At the r2SCAN+rVV10 level, RbLu2F7 (space group Imma) shows a density of 6.25 g/cm3, an energy relative to the most stable decomposition products of 189 meV/atom and an atomization energy per atom of 5.64 eV per atom. According to PBE+U, FeMn2F6 (space group P42/mnm) has a density of 3.80 g/cm3. According to mBJ, SnSr2 (space group Pnma) has a computed Eg^dir − Eg (mBJ) of 0.00 eV. According to r2SCAN meta-GGA, Cr3BaO6 (space group C2/m) has a density of 4.71 g/cm3, an energy relative to the most stable decomposition products of 14 meV/atom, an atomization energy per atom of 5.50 eV per atom and a DOS at the Fermi level of 0.15 per eV per atom. According to r2SCAN meta-GGA, Fe2TiP2 (space group Pnma) has an atomic volume of 11.9 Å^3/atom. According to r2SCAN meta-GGA, Ru2ZrB (space group Fm-3m) has a net magnetization of 0.00 μB per atom. According to r2SCAN meta-GGA, BiAc2O3Br3 (space group C2/m) has an atomic volume of 23.1 Å^3/atom. At the DFT (PBE) level, Zr2NH (space group P3m1) shows an atomic volume of 12.6 Å^3/atom.